First-principles data

- SeTe<sub>5</sub> (#3), (100)-oriented surface, 5.8 Å film: PBE average nearest-neighbor distance 2.770 Å, film thickness t from the outermost nuclear positions 3.342 Å, shortest interatomic distance 2.647 Å
- O<sub>4</sub>Pb<sub>3</sub>Sn (#6), freestanding sheet, 1 layer: rev-vdW-DF2 average nearest-neighbor distance 2.206 Å, vertical height h between the lowest and highest atoms 2.784 Å, a-axis lattice constant 4.679 Å, unit-cell parameter b 5.589 Å
- M-type O<sub>4</sub>TaY, (010)-oriented surface, 11.1 Å film: PBE average nearest-neighbor distance 1.947 Å, film thickness t from the outermost nuclear positions 10.28 Å, shortest interatomic distance 1.861 Å
- Pt2Mo-type MoNi<sub>2</sub>, (110)-oriented surface, 4.2 Å film: PBEsol average nearest-neighbor distance 2.445 Å, film thickness t from the outermost nuclear positions 2.002 Å, shortest interatomic distance 2.419 Å
- MgN<sub>2</sub>Ta, (110)-oriented film, about 9 Å thick ({100} on the underlying cubic axes), with Ca for the outermost Mg: PBEsol average nearest-neighbor distance 2.115 Å, vertical height h between the lowest and highest atoms 8.176 Å, nearest-neighbor distance between a substituted site and the rest of the film 2.266 Å
- AlLaTe<sub>3</sub> (#119), (100)-oriented surface, 8.8 Å film: PBEsol average nearest-neighbor distance 2.740 Å, film thickness t from the outermost nuclear positions 10.68 Å, shortest interatomic distance 2.572 Å
- CNNbTa (#8), (010)-oriented surface, 4.5 Å film: PBE average nearest-neighbor distance 2.096 Å, film thickness t from the outermost nuclear positions 2.830 Å, shortest interatomic distance 2.010 Å
- PtCoO2 (R-3m), (11-20) surface, 8.4 Å film: PBEsol average nearest-neighbor distance 1.891 Å, film thickness t from the outermost nuclear positions 7.008 Å, shortest interatomic distance 1.825 Å
- rock-salt CNb, (001)-oriented surface, 11.1 Å film: PBEsol average nearest-neighbor distance 2.167 Å, film thickness t from the outermost nuclear positions 9.002 Å, shortest interatomic distance 2.087 Å
- GeSiW (#107), (100)-oriented surface, 8.1 Å film: PBEsol average nearest-neighbor distance 2.577 Å, film thickness t from the outermost nuclear positions 6.682 Å, shortest interatomic distance 2.505 Å
- O<sub>3</sub>TlV (#57), (010)-oriented surface, 16.4 Å film: PBEsol average nearest-neighbor distance 1.889 Å, film thickness t from the outermost nuclear positions 15.77 Å, shortest interatomic distance 1.607 Å
- face-centered cubic Au, (311)-oriented surface, 8.6 Å film: PBEsol average nearest-neighbor distance 2.800 Å, film thickness t from the outermost nuclear positions 7.089 Å, shortest interatomic distance 2.779 Å
- delta-WN (P-6m2), (11-20) surface, 8.6 Å film: PBE average nearest-neighbor distance 2.140 Å, film thickness t from the outermost nuclear positions 7.051 Å, shortest interatomic distance 2.099 Å
- PSc (#194), (11-20)-oriented surface, 7.4 Å film: PBEsol average nearest-neighbor distance 2.538 Å, film thickness t from the outermost nuclear positions 5.710 Å, shortest interatomic distance 2.511 Å
- C40 Ge<sub>2</sub>Ta, (0001)-oriented surface, 9.1 Å film: PBE average nearest-neighbor distance 2.618 Å, film thickness t from the outermost nuclear positions 7.290 Å, shortest interatomic distance 2.568 Å
- CeSi (#62), (010)-oriented surface, 3.8 Å film: PBEsol average nearest-neighbor distance 2.656 Å, film thickness t from the outermost nuclear positions 2.017 Å, shortest interatomic distance 2.360 Å